Calculations on ordered Na$_{0.25}$Li$_{1.75}$O (space group Imm2, No. 44) with DFT-HSE06 yield a ρ$_{calc}$ of 1.863 g/cm^3, a mean nearest-neighbour (NN) spacing of 1.903 Å, a lattice constant a of 5.995 Å, a cell length b of 6.230 Å, a c of 6.469 Å and a Li–neighbour distance averaged over the 3 closest atoms of 1.921 Å. Calculations on Sr$_2$Al$_2$O$_5$ (space group C2/m, No. 12) with DFT-HSE06 yield a ρ$_{calc}$ of 4.479 g/cm^3, a mean nearest-neighbour (NN) spacing of 1.940 Å, a lattice constant a of 10.40 Å, a cell length b of 3.801 Å, a c of 5.978 Å and a conventional unit-cell parameter β of 104.2 deg. With DFT-r2SCAN, we obtain for orthorhombic Ag₂ZnGeS₂Se₂ (space group Fmm2) a ρ$_{calc}$ of 5.177 g/cm^3, a mean nearest-neighbour (NN) spacing of 2.369 Å, a lattice constant a of 7.628 Å, a cell length b of 7.873 Å, a c of 12.30 Å and a mean distance d$_{avg}$ of the 4 nearest atoms from the Zn site of 2.424 Å. Calculations on HgZnSeTe (space group P3m1) with DFT-r2SCAN yield a ρ$_{calc}$ of 6.782 g/cm^3, a mean nearest-neighbour (NN) spacing of 2.596 Å, a lattice constant a of 4.314 Å, a c of 21.53 Å and a mean distance d$_{avg}$ of the 4 nearest atoms from the Hg site of 2.749 Å.